r2SCAN on r2SCAN+rVV10 geometries gives intact adsorbed hexafluoroacetylacetone (enol) on a-SiO2 with OH coverage of 4.1 nm⁻² (adsorbed at an areal density of 0.69/nm²) (remark: one small patch, and a learned potential made the glass; the surface is metastable, as it has a lower form) a vacuum-level shift upon adsorption (vs. the adsorbate-free surface) of 0.11 eV.
LAK on r2SCAN geometries predicts that an O atom (bonded to 1 Ga and 3 Zn; 3.79 Å from the defect) at an O vacancy holding one H (charge -1; as H on metal; the missing O was bonded to 2 Ga and 2 Zn; nearest metals Ga at 1.4 Å, Ga at 1.7 Å, Ga at 2.1 Å, Ga at 3.0 Å and Ga at 3.6 Å) in amorphous ternary oxide containing gallium and zinc in a mole ratio of 5 to 1 (remark: such values missed their lab check; a learned potential made the glass; metals trap two of the electrons, and in HSE06 such forms are almost never as stable as charge +1) has a ¹⁷O quadrupole coupling C_Q (eQV_zz/h) of -2.72 MHz.
GGA-PBEsol predicts that the P21/c monoclinic phase of Hf0.5Zr0.5O2 with Ga dopants at 6.25% of cation sites and charge-neutralizing O vacancies at 1.56% of sites (εxx = εyy = +2% referred to the polar phase's (111) plane, this phase's own lowest-energy orientation, one SQS realization, Hf15Zr15Ga2O63) (remark: not checked against measurements) has a shortest pseudocubic lattice parameter of 4.943 Å, an intermediate edge length of the pseudocubic cell of 5.113 Å and a longest pseudocubic lattice parameter of 5.285 Å.
r2SCAN + a Boltzmann size-effect model predicts that CaCu5 (space group P6/mmm) (orientation-averaged, single crystal, diffuse surface scattering (p = 0)) (remark: not checked against measurements; its bulk resistivity comes from a calculation that missed its lab check) has a 295 K resistivity of a square nanowire, 5 nm × 5 nm cross-section of 27.6 μΩ-cm, a 295 K resistivity of a square nanowire, 10 nm × 10 nm cross-section of 16.8 μΩ-cm, a 295 K resistivity of a square nanowire, 20 nm × 20 nm cross-section of 11.3 μΩ-cm and a 295 K resistivity of a square nanowire, 50 nm × 50 nm cross-section of 8.04 μΩ-cm.
CCSD(T)//ωB97X-D3(BJ) predicts that gaseous SiMe3I (name: iodotrimethylsilane) (remark: not checked against measurements) has a vertical ionization energy of 9.21 eV and an AIE of 8.88 eV.
r2SCAN+rVV10//rev-vdW-DF2 gives CH3NH2 on the Al-terminated (001) surface of θ-phase CuAl2 (remark: the same calculation in rev-vdW-DF2 missed its lab check) a binding energy to the surface (negative if bound) of -1.23 eV and a formation energy referenced to gas-phase CH4, NH3 and H2 of -0.08 eV.
r2SCAN ΔSCF gives a Zn atom (neighbours O at 1.85, 1.86 and 1.90 Å; nearest metal Ga at 3.10 Å; 2.3 Å from the defect) at an O vacancy (charge +2; the missing O was bonded to 2 Ga and 1 Zn; nearest metals Zn at 2.3 Å, Ga at 2.5 Å, Ga at 2.7 Å, In at 3.3 Å and Ga at 3.8 Å) in amorphous InGaZnO4 with a low mass density of 5.24 g cm⁻³ (remark: not checked against measurements; a learned potential made the glass; includes a lasting rearrangement of the glass; without the cell's charged background, about 0.2 eV higher per unit of positive charge) a Zn 2p BE shift vs. mean Zn BE of the defect-free film of 0.51 eV.
HISS predicts that interstitial fluorine in amorphous indium gallium oxide (In:Ga = 1:5) (averaged across sites, EF at the CBM, relative to half the F2 energy) (remark: a learned potential made the glass; not checked against measurements) has an E_f (q = -1) of -3.91 eV.
PW6B95-D3(BJ)//ωB97X-D3(BJ) gives the vapor-phase conversion of NbF5 and AlH3 into NbHF4 and AlH2F by exchange of ligands (remark: not checked against measurements) a singlet TS enthalpy at 298 K with respect to the isolated reactants (step 2 of 2) of -93.2 kJ/mol.
transition-state theory on rev-vdW-DF2//r2SCAN+rVV10 gives the reaction Hf(NEtMe)4 → Hf(NEtMe)3* + NEtMe* (Hf(NEtMe)4 = tetrakis(ethylmethylamido)hafnium) at a full inhibitor layer of ethanol (bound by EtOH → C2H5O* + ½ H2; 5.7 per nm²) on clean Ru(0001) (1.57 nm² surface unit cell, gas-phase pressure of 10 Pa) (remark: not checked against measurements; an unconfirmed saddle; the inhibitors move aside, over an unknown barrier; with estimated vibrations) a log10 of the rate constant from the adsorbed state in s⁻¹ at 250 °C of -13.6.
ωB97M-V/SMD//B3LYP-D4 gives the third transition state in the aqueous cleavage of the Ge-Si bond of Ge(OSiH3)(SiH3)2-SiH3 (a cluster model of SiGe under its native oxide) by F⁻ (3 further explicit waters, etchant at 1 mol/L, associative path; at this point: H transfer) a partial charge on the central Ge from IAO population analysis of 0.86 e and a leaving Si atom charge (IAO) of -0.07 e.
rev-vdW-DF2 on r2SCAN+rVV10 geometries predicts that the reaction Al-O + HF → Al-F + H-O of one molecule with one Al-O bond in HfAl2O5 (amorphous) (minimum encountered when sampling such bonds) (remark: the same calculation in r2SCAN+rVV10 missed its lab check on reaction energies; a learned potential made the glass; the search is unsure in glasses with a metal; includes a lasting rearrangement of the glass) has an overall reaction energy from the free gas molecule and guest-free glass to the product (negative if downhill) of -1.34 eV.
a collision-limit estimate on PBE0-D3(BJ) gives the gas-phase reaction Y(EtCp)3 → Y(EtCp)2 + EtCp (remark: not checked against measurements) a log10 of the upper limit to the high-pressure-limit rate constant (s⁻¹) at 200 °C of -20.9, a log10 of the upper limit to the high-pressure-limit rate constant (s⁻¹) at 300 °C of -13.5 and a log10 of the upper limit to the high-pressure-limit rate constant (s⁻¹) at 400 °C of -8.4.
r2SCAN meta-GGA gives Ni (space group Fm-3m) (in tension along [110], other stresses relaxed) (remark: not checked against measurements) an ε_eng at peak tensile stress of 8.5 %.
r2SCAN meta-GGA predicts that monoclinic (P21/c) ZrO2 with Ca on 6.25% of the cation sites and compensating vacancies on 3.12% of the O sites (stress-free, one quasi-random Zr30Ca2O62 cell) (remark: not checked against measurements) has a shortest pseudocubic lattice parameter of 5.181 Å, an intermediate edge length of the pseudocubic cell of 5.205 Å and a longest pseudocubic lattice parameter of 5.356 Å.
r2SCAN meta-GGA predicts that a single F-for-O substitution in an amorphous oxide with cation composition In:Ga:Zn = 1:1:2 (site average) (remark: a learned potential made the glass; not checked against measurements) has an O vacancy filling energy relative to ½F2 (q = 0 empty, q = +1 filled, EF at the CBM, negative if exothermic) of -4.42 eV and an O vacancy filling energy relative to ½F2 (q = +2 empty, q = +1 filled, EF at the CBM, negative if exothermic) of -4.48 eV.
ωB97M-V/SMD//B3LYP-D4 predicts that P–O bond cleavage in PO(OH)2-OPO(OH)2 (a cluster model of phosphosilicate glass) by OH⁻ in aqueous solution (extra explicit H2O: 3, etchant: 1 mol/L, mechanism: dissociative) (remark: this method missed its lab check; no saddle was found, so a constrained structure stands in for it; in ωB97M-V/SMD it lies below a neighboring minimum, so is no barrier from that side) has a Gibbs energy of the first transition state relative to the separated reactants (P-O breaks and 3 H transfers, 25 °C) of -7.4 kJ/mol and a relative free energy of TS2 at 25 °C (P-O bond formation, separated reactants taken as zero) of -6.1 kJ/mol.
r2SCAN molecular dynamics gives a primary knock-on nitrogen atom in trisilicon tetranitride (beta-Si3N4, struck atom on no threefold rotation axis, 3 bonds to Si, box of 182 atoms at 0 K, initial kinetic energy 27.1 eV directed along [-0.28 -0.4 0.68 1], 27° from the vector to a bonded atom, N atom 2.8 Å ahead and 0.5 Å off the recoil line, single simulation) a recoil atom displacement after 26.26 fs of 2.71 Å, a recoil atom displacement after 39.96 fs of 3.66 Å, a recoil atom displacement after 58.09 fs of 4.60 Å, a recoil atom displacement after 88.11 fs of 4.92 Å, a recoil atom displacement after 130.17 fs of 4.80 Å and a recoil atom displacement after 196.84 fs of 4.86 Å.
r2SCAN+rVV10 predicts that BCl3 on the bare (111) surface of bixbyite In2O3 (coverage 0.56 × 10¹⁴ cm⁻², molecular state) (remark: at best metastable, as a reacted form is lower in r2SCAN+rVV10) has a minimum Cl-In distance between adsorbate Cl and surface In of 2.58 Å, a minimum B-O distance between adsorbate B and surface O of 1.41 Å and a largest change in B-Cl bond length on adsorption of 0.268 Å.
RPBE//r2SCAN+rVV10 predicts that the reaction GeH3* + H* → GeH2* + H2(g) (elimination from an adsorbed fragment; the group's H leaves with the other site's H) at neighbouring atoms of two dimers in one row (Si-GeH3 and Si-H) on otherwise H-saturated Si(001)(2×1) (2.36 nm² slab cell) (remark: not checked against measurements) has an activation energy of 2.71 eV and an Ea,rev (from adsorbed products) of 1.75 eV.
DD-PBE0 on r2SCAN geometries gives thallium interstitial in methylated silica glass (SiCOH) with two methyls per three silicon atoms (energetically preferred site of each cell, arithmetic mean over cells) (remark: not checked against measurements; the glass is a bond-switching model) a donor level (0/+) above Ev of 7.04 eV.
rev-vdW-DF2 gives the reaction SiHF* → SiH* + F* on Ir(111) a fluorine-silicon distance in the activated complex (bond being broken) of 2.48 Å, a modulus of the imaginary harmonic frequency of the transition structure on a rigid slab of 166 cm-1, a net Bader charge on the adsorbate in the activated complex of 0.62 e and a ΔZPE‡ (forward) of -0.04 eV.
ωB97M-V//PBE0-D3(BJ) gives the gas-phase reaction Te(tBu)Cl → TeCl + tBu (remark: spin-orbit coupling is treated only roughly) a DH_298 (bond dissociation enthalpy) of 199.1 kJ/mol, a reaction Gibbs free energy at 298 K and 1 bar of 146 kJ/mol, a reaction Gibbs free energy at 500 K and 1 bar of 110 kJ/mol and a reaction Gibbs free energy at 700 K and 1 bar of 74 kJ/mol.
HSE06 on r2SCAN geometries gives a Zn atom (neighbours O at 1.90, 1.93 and 1.99 Å; H at 1.72 Å; nearest metal Zn at 3.17 Å; 1.72 Å from the defect) at interstitial H (charge 0; as H on metal; nearest metals Zn at 1.7 Å, Zn at 1.8 Å, Ga at 2.9 Å, In at 3.0 Å and Zn at 3.1 Å) in amorphous In-Ga-Zn oxide (In:Ga:Zn = 5:1:6) (remark: a learned potential made the glass; the structure isn't a minimum in HSE06; this form is never the stable one in HSE06) a s-like net spin within the atom's PAW radius of -0.011 electrons, a p component of the local spin magnetization in the PAW sphere of 0.024 electrons and a d component of the site-projected spin magnetisation (PAW sphere) of 0.055 electrons.